compound & space group & functional & remark & result \\
\hline
Au$_{4}$Ba$_{5}$Sr$_{3}$ & Cm, monoclinic & PBEsol & - & near-Fermi-level density of states (DOS, window half-width ≈ 0.4 eV) 0.814 states/eV per atom; arithmetic mean of the Voigt and Reuss shear moduli 6.39 GPa; Young's modulus (Voigt–Reuss–Hill average) 16.69 GPa; highest Γ-point phonon frequency of the simulation cell 106.0 1/cm; Poisson's ratio (Voigt–Reuss–Hill average) 0.305; v$_{L}$ (polycrystal) 2.054 km s⁻¹ \\
MgZrZn & P4/nmm & AM05 & - & near-Fermi-level density of states (DOS, window half-width ≈ 0.4 eV) 0.588 states/eV per atom \\
Ag$_{3}$CuNi & Cm, monoclinic & PBEsol & - & near-Fermi-level density of states (DOS, window half-width ≈ 0.4 eV) 0.572 states/eV per atom; arithmetic mean of the Voigt and Reuss shear moduli 35.08 GPa; Young's modulus (Voigt–Reuss–Hill average) 97.29 GPa; highest Γ-point phonon frequency of the simulation cell 205.3 1/cm; energy relative to the composition-weighted average of NiCu$_{4}$ and NiAg$_{4}$ in their I4/m forms 54.11 meV per atom; Poisson's ratio (Voigt–Reuss–Hill average) 0.387 \\
PdZn$_{2}$Zr & Imm2, orthorhombic & PBEsol & - & near-Fermi-level density of states (DOS, window half-width ≈ 0.4 eV) 0.431 states/eV per atom; highest Γ-point phonon frequency of the simulation cell 226.3 1/cm \\
Nb$_{2}$Ru$_{2}$Ta$_{3}$V & Fmmm, orthorhombic & HSE06 & - & near-Fermi-level density of states (DOS, window half-width ≈ 0.4 eV) 0.449 states/eV per atom; highest Γ-point phonon frequency of the simulation cell 279.1 1/cm; energy relative to the composition-weighted average of Ta$_{2}$NbRu and V$_{2}$NbRu in their P4/mmm forms 35.37 meV per atom \\
La5YAu4Ga2 & I4mm & HSEsol & doubtful: the average over energy may be far from the value at the Fermi level itself, and can even change the other way & near-Fermi-level density of states (DOS, window half-width ≈ 0.4 eV) 0.622 states/eV per atom \\
Zr6CN5 & P-31m & vdW-DF-cx & - & near-Fermi-level density of states (DOS, window half-width ≈ 0.4 eV) 0.273 states/eV per atom \\
GePd$_{8}$Sn & C2/m, monoclinic & rev-vdW-DF2 & - & near-Fermi-level density of states (DOS, window half-width ≈ 0.4 eV) 0.503 states/eV per atom \\
C$_{2}$MoN$_{4}$Nb$_{4}$W & Cm, monoclinic & TM & - & near-Fermi-level density of states (DOS, window half-width ≈ 0.4 eV) 0.193 states/eV per atom; energy relative to the composition-weighted average of Nb$_{2}$WCN$_{2}$ and Nb$_{2}$MoCN$_{2}$ in their Amm2 forms -0.907 meV per atom \\
Pt$_{5}$Ta & P2/m, monoclinic & PBEsol & - & near-Fermi-level density of states (DOS, window half-width ≈ 0.4 eV) 0.713 states/eV per atom; highest Γ-point phonon frequency of the simulation cell 190.4 1/cm \\
CoGe$_{8}$Ir$_{2}$Ni & I4/mmm, tetragonal & PBEsol & - & near-Fermi-level density of states (DOS, window half-width ≈ 0.4 eV) 0.338 states/eV per atom; highest Γ-point phonon frequency of the simulation cell 240.2 1/cm; energy relative to the composition-weighted average of IrCoGe$_{4}$ and IrNiGe$_{4}$ in their P4/mmm forms -6.192 meV per atom \\
Sb$_{3}$Sn & Pmm2, orthorhombic & r2SCAN & - & near-Fermi-level density of states (DOS, window half-width ≈ 0.4 eV) 0.409 states/eV per atom \\